crystal	symmetry	case	method	result
cubic intermetallic TiNbMoRu	F-43m	-	r²SCAN	lowest optical phonon frequency at Γ (imaginary shown as negative) 199.3 cm⁻¹; electron-phonon coupling parameter 0.531; electron MFP at room temperature 5.811 nm
tetragonal BaPbMo2O8 (barium lead molybdenum oxide)	I-4	-	LDA	effective mass of electrons 1.19 m₀
β-Li3N	P63/mmc	-	HSE06@PBE	calculated lowest direct bandgap 3.336 eV
cuprite copper(I) oxide	-	under an applied pressure of 15 GPa	PBEsol	lowest optical phonon frequency at Γ (imaginary shown as negative) 50.65 cm⁻¹; optical birefringence (extraordinary minus ordinary) 0.000